* SiH3I* → SiH3* + I* on the Si-terminated TaSi2(10-12) surface: harmonic transition-state theory on r2SCAN+rVV10//rev-vdW-DF2 (remark: the same calculation in rev-vdW-DF2 missed its lab check on barriers; the surface itself rearranges; it probably has a faster way to split; the saddle is mainly another motion than the bond's breaking) log₁₀(k_−1/s⁻¹), reverse step, per site with θ = 1 for each reacting adsorbate, T = 300 °C -1.4
* gaseous iPrOH, name: isopropanol: binary-encounter-Bethe (BEB) theory on Hartree-Fock orbitals with an ωB97M-V threshold (remark: not checked against measurements) ⟨σ_ion v⟩ for Maxwellian electrons at kT_e = 2 eV 1.1e-16 m³/s, ⟨σ_ion v⟩ for Maxwellian electrons at kT_e = 3 eV 1.2e-15 m³/s, ⟨σ_ion v⟩ for Maxwellian electrons at kT_e = 5 eV 9.3e-15 m³/s, ⟨σ_ion v⟩ for Maxwellian electrons at kT_e = 10 eV 5.7e-14 m³/s
* titanium replacing one host atom in the outermost plane of the palladium (111) surface: RPBE on rescaled rev-vdW-DF2 geometries (remark: the same calculation in rev-vdW-DF2 missed its lab check on pure metals) formation energy of substitutional Ti on the Pd site (referenced to the elemental solids) -2.60 eV, ΔE_seg (this site minus the equivalent site at 4.5 Å depth) 0.63 eV
* association equilibrium [WO4]²⁻ + C4H6O6 ⇄ [WO2(C4H3O6)(OH)(H2O)]²⁻ in aqueous medium, ligand, in any protonation state: L-tartrate: ωB97M-V/C-PCM//B3LYP-D4 with no outer waters (remark: not checked against measurements, and ωB97M-V/SMD's mean absolute error on binding constants is 8.1 log units) log Keq at 25 °C 18.1
* amorphous indium gallium zinc oxide with an atomic ratio of In:Ga:Zn = 1:1:2, O atom (bonded to 1 In and 3 Zn; 2.71 Å from the defect) at an O vacancy holding one H (charge -1; as H on metal; the missing O was bonded to 1 In, 1 Ga and 2 Zn; nearest metals Zn at 2.0 Å, Ga at 2.0 Å, In at 2.1 Å, Zn at 2.3 Å and Zn at 3.4 Å): r²SCAN (remark: such values missed their lab check; a learned potential made the glass; it may ionize in a larger cell; metals trap two of the electrons, and in HSE06 such forms are almost never as stable as charge +1) oxygen-17 quadrupolar coupling C_Q 5.30 MHz, quadrupole asymmetry parameter η 0.41
* isolated slab with 8 metal-atom layers built from bulk ferroelectric Pca21 Hf0.5Zr0.5O2 in the (101) orientation, polar axis c, Hf and Zr in alternate planes, with 1 × (O replaced by N on the positive face and O replaced by F on the negative face) per 37 Å² cell: r2SCAN+rVV10 (remark: not checked against measurements; rough) triplet–singlet energy difference (positive when the singlet is lower) 4.4 eV
* the gas-phase silylation Co(acac)2 + SiH4 → Co(SiH3)(acac) + Hacac, Hacac: acetylacetone (enol), acac: acetylacetonate: r2SCAN-D4//ωB97X-D3(BJ) (remark: not checked against measurements) enthalpy change of the reaction at 298 K 167.4 kJ mol⁻¹
* amorphous indium gallium zinc oxide with an atomic ratio of In:Ga:Zn = 2:2:1, O atom (of a hydroxyl; neighbours Ga at 1.89 Å (which has 4 O), Zn at 2.15 Å (5 O); H at 0.967 Å; 0.97 Å from the defect) at interstitial H (charge +1; as a hydroxyl; nearest metals Ga at 2.3 Å, Zn at 2.6 Å, Ga at 2.9 Å, In at 3.1 Å and Ga at 3.2 Å): HSE06 ΔSCF on r2SCAN geometries (remark: a learned potential made the glass; includes a lasting rearrangement of the glass; without the cell's charged background, about 0.2 eV higher per unit of positive charge) O 1s core-level binding energy shift relative to the O average in the defect-free film 1.75 eV
* O at the Σ9 (221)[1-10] symmetric tilt grain boundary in fcc Rh, one solute atom per 0.87 nm²: RPBE (remark: the same calculation in r2SCAN missed its lab check) min E_seg vs. interstitial solute in bulk Rh (E_seg < 0: segregation favored) -0.96 eV
* ordered In0.75Al0.25As (P-43m, no. 215), Mo-for-Al substitution (Mo(Al)), an ordered alloy: r2SCAN+rVV10 with HSE06 band edges (remark: a further charge may be stable) upper limit of the stable charge-state range 1 e, lowest stable charge state q 0.00 e
* amorphous indium gallium zinc oxide with an atomic ratio of In:Ga:Zn = 1:1:4, Zn atom (bonded to 4 O; 3.80 Å from the defect) at an O vacancy holding one H (charge -1; as H on metal; the missing O was bonded to 1 In, 1 Ga and 2 Zn; nearest metals Zn at 1.6 Å, In at 1.6 Å, Zn at 2.1 Å, Zn at 2.4 Å and Ga at 2.9 Å): HSE06 on r2SCAN geometries (remark: such values missed their lab check; a learned potential made the glass; it may ionize in a larger cell; metals trap two of the electrons, and in HSE06 such forms are almost never as stable as charge +1) ⁶⁷Zn quadrupole coupling C_Q (eQV_zz/h) 19.6 MHz
* SiClF3(a) → SiClF2(a) + F(a) on NiSi(111)-Ni/Si: r2SCAN+rVV10//rev-vdW-DF2 (remark: the same calculation in rev-vdW-DF2 missed its lab check; the saddle is mainly another motion than the bond's breaking) ETS − EIS, with the adsorbed reactant as initial state 0.77 eV, apparent activation barrier, referenced to the gas-phase reactant 0.44 eV
* interstitial C at the asymmetric 52.2° grain boundary (3 -4 0)/(2 -11 10) (Σ75) in CsCl-type NiAl, site ranked 1 of 108 from the most stable by a learned potential, 0.81 solute atoms per nm²: LAK + Landauer transport (remark: the same calculation in r2SCAN missed its lab check on pure metals' clean boundaries; may depend on the cell's size; may not be converged) solute-induced increase in specific grain boundary resistance 0.053 fΩ m², RA 0.830 fΩ m², average probability that an electron coming from the (3 -4 0) grain is reflected 45.8 %, average probability that an electron coming from the (2 -11 10) grain is reflected 46.4 %, Landauer conductance per unit cross-sectional area 0.5551 ×10¹⁵ S/m²
* SiClF3* → SiClF2* + F* on the Si-terminated NbSi2(10-12) surface: optB88-vdW//rev-vdW-DF2 (remark: the same calculation in rev-vdW-DF2 missed its lab check) ETS − EIS, with the adsorbed reactant as initial state 0.73 eV, apparent activation barrier, referenced to the gas-phase reactant 0.37 eV
* amorphous SiO2 of low density, one Xe atom, at one cell's bottleneck, in a ring of 8 Si and 8 O atoms, centred 2.7 Å from the nearest atom of the undisturbed glass, closest contact Xe to O 3.03 Å, at the transition state: r2SCAN+rVV10 (remark: the glass is a bond-switching model) net charge on the Xe atom by Bader partitioning 0.04 e, Δr_max of the host atoms 0.33 Å, glass-network distortion energy ΔE_dist 0.23 eV
* N on O's site in amorphous In-Ga-Zn oxide (In:Ga:Zn = 2:1:1), charge 0, with N bonded to Ga at 1.91 Å, Ga at 1.94 Å, In at 2.08 Å: r²SCAN (remark: a learned potential made the glass) net Bader charge of that nitrogen atom -1.14 e